{"compound": "a-SiO₂ with free OH at 1.4 per nm²", "system": "ligand transfer O* + CH3COCl → O-CO(CH3)* + Cl*, which hands Cl to a top Si atom (originally bonded to 4 O), 1.45 nm² cell", "method": "rev-vdW-DF2//r²SCAN+rVV10", "remark": "not checked against measurements; one patch of a glass that a learned potential made; the site is in a strained three-membered ring; the surface is metastable, as it has a lower form", "adsorption energy before reaction (negative if bound) [eV]": -0.84, "reaction energy (from the separated reactants to the product) [eV]": -1.23, "reaction energy (from the separated reactants to the product, at the best site found) [eV]": -1.38}